Simulation summary

Calculations on a sodium atom occupying a bismuth lattice site (Na_Bi) in tellurobismuthite (bismuth telluride) (Δμ_i = 0 for all elements, relative to the elemental phases) with r2SCAN+rVV10 with HSE06 band edges (remark: not checked against measurements) yield a formation energy with the Fermi level at midgap of -0.81 eV and a q minimizing the formation energy E_f(q) at E_F = E_g/2 above the VBM of -2 e.